Simulation summary

* MgIn [P4/mmm]: r²SCAN square root of the per-axis mean-square displacement (MSD) of Mg at 0 K 0.068 Å, square root of the per-axis mean-square displacement (MSD) of In at 0 K 0.045 Å
* Ag2HgS2SnTe2 [Fmm2, no. 42]: r2SCAN + SOC (remark: The undoped crystal's own electrons and holes change the coefficient by 10 μV/K or more up to 10¹⁹ per cm³ at 300 K, up to 10²⁰ at 600 K and up to 10²⁰ at 900 K, and the second set's often at heavier doping and lower temperature too. Those values, of which some even have their sign reversed, hang on the overlap, and on giving electrons and holes the same relaxation time. r2SCAN can close a real gap. HSE06 gives these bands a gap of 0.29 eV) intrinsic carrier conc. (T = 300 K) 3.8e+18 cm⁻³, intrinsic carrier conc. (T = 600 K) 1.5e+19 cm⁻³, intrinsic carrier conc. (T = 900 K) 3.9e+19 cm⁻³
* Fe2La2O7Sr [I4mm, no. 107]: r2SCAN+U and HSE06 11 component of the elastic stiffness tensor in Voigt notation 278 GPa, 12 component of the elastic stiffness tensor in Voigt notation 96.8 GPa, 13 component of the elastic stiffness tensor in Voigt notation 112 GPa, 33 component of the elastic stiffness tensor in Voigt notation 266 GPa, 44 component of the elastic stiffness tensor in Voigt notation 82.3 GPa, 66 component of the elastic stiffness tensor in Voigt notation 83.7 GPa
* CoHfP [Pnma, no. 62]: r²SCAN vibrational free energy at 50 K 43 meV atom⁻¹, vibrational free energy at 100 K 41 meV atom⁻¹, vibrational free energy at 200 K 28 meV atom⁻¹, vibrational free energy at 298 K 6 meV atom⁻¹, vibrational free energy at 600 K -104 meV atom⁻¹, vibrational free energy at 1000 K -308 meV atom⁻¹
* Zr8C5N3 [R-3m]: r²SCAN relative increase in electrical resistivity with temperature at 300 K 0.48 % per K, electrical resistivity at 77 K 0.86 μΩ-cm, lowest 8 nm nanowire resistivity among the three axes at 300 K 32 μΩ-cm, current-weighted electron mean free path at 300 K 9.9 nm, Drude momentum relaxation time at 300 K 11 fs, κel at 300 K from the Wiedemann–Franz relation 52 W m⁻¹ K⁻¹
* C40 niobium disilicide, 600 K: r²SCAN (remark: metallic, and in good metals electrons carry most of the heat; by r2SCAN, their part is 24 W/(m K) at 300 K; the lattice part leaves out scattering by electrons, so may be too high) phonon thermal conductivity (κph) 11 W m⁻¹ K⁻¹, lattice thermal conductivity κl in the absence of isotopic disorder 11 W m⁻¹ K⁻¹, lattice thermal conductivity of a polycrystal with 100 nm grains 7.5 W m⁻¹ K⁻¹, lattice thermal diffusivity 4.0 mm²/s, CV 2.74 MJ/(m³ K), anharmonic linewidth/frequency (heat-capacity-weighted, %) 0.67
* AlNb3(PO4)6 [R3]: r²SCAN 11 component of the elastic stiffness tensor in Voigt notation 207 GPa, 12 component of the elastic stiffness tensor in Voigt notation 81.4 GPa, 13 component of the elastic stiffness tensor in Voigt notation 76.1 GPa, 33 component of the elastic stiffness tensor in Voigt notation 79.5 GPa, 44 component of the elastic stiffness tensor in Voigt notation 56.7 GPa, 14 component of the elastic stiffness tensor in Voigt notation -10.6 GPa
* BeCdSe2 [Cm, no. 8], conduction-band electrons: HSE06 + SOC thermopower at 600 K for a doping level of 1e+18 cm⁻³ -367 μV K⁻¹, thermopower at 600 K for a doping level of 1e+19 cm⁻³ -181 μV K⁻¹, thermopower at 600 K for a doping level of 1e+20 cm⁻³ -57 μV K⁻¹
* CsGa3 [I-4m2, no. 119]: r²SCAN root mean square atomic displacement (Cs, ∥ c, 298 K) 0.120 Å, √⟨u_⊥c²⟩ of Cs at 298 K 0.126 Å, root mean square atomic displacement (Ga, ∥ c, 298 K) 0.102 Å, √⟨u_⊥c²⟩ of Ga at 298 K 0.109 Å
* BaS4O13 [C2/c], holes: HSE06 + SOC (remark: The holes are so heavy that they may hop rather than move in bands, which the calculation assumes) thermopower at 600 K for a doping level of 1e+18 cm⁻³ 816 μV K⁻¹, thermopower at 600 K for a doping level of 1e+19 cm⁻³ 618 μV K⁻¹, thermopower at 600 K for a doping level of 1e+20 cm⁻³ 419 μV K⁻¹, thermopower at 600 K for a doping level of 1e+21 cm⁻³ 219 μV K⁻¹
* titanium tin carbide MAX phase: r²SCAN electrical resistivity along the a axis at 300 K 11 μΩ-cm, resistivity parallel to c at 300 K 28 μΩ-cm
* BeHgS2 [Cm, no. 8]: r²SCAN high-frequency dielectric constant ε∞ 6.72, ionic dielectric constant ε_ion 7.72, refractive index 2.59, birefringence Δn 0.175, below-gap reflectance 0.196, electronic dipole polarizability 12.1 Å³ per formula unit